First-principles data

PET-OMat-S (machine-learned potential) predicts that Hg$_{2}$MgSeTe$_{2}$ (P3m1) (remark: without LO-TO splitting) has an ω$_{max}$(Γ) of 245 cm-1.